Calculated properties

rev-vdW-DF2 gives adsorbed CH3CH(CH3)CH2CH(CH3)CH3 on Ru(0001) (remark: this method missed its lab check) a chemisorption or physisorption energy (negative if bound) of -0.76 eV and an energy of formation from CH4(g) and H2(g) of 2.98 eV. CCSD(T)-corrected RPA+rSE//r2SCAN+rVV10 predicts that H2O adsorbed on a β-Si3N4(0001) surface terminated with 6.0 NH2 nm⁻² and 6.0 NH nm⁻² (adsorbed without dissociation, 0.67/nm²) (remark: not checked against measurements) has an E_slab+ads − E_slab − E_ads,free of -0.43 eV.